DFT results

formula, space group, system, functional, remark, isotropic hyperfine constant a(²⁹Si) [MHz], ²⁹Si anisotropic hyperfine parameter b (with A∥ = a + 2b) [MHz]
diamond cubic Si, Fd-3m, "C–N defect pair (C_Si–N_i), charge 0, spin 1/2, about C1 symmetry, nucleus: Si with 1 N at 1.79 Å and 3 Si at 2.33 to 2.45 Å, 3.05 Å from the atom with the most spin", DD-PBE0 on HSE06 geometries, the isotropic part lacks core polarization, -55.1, -1.65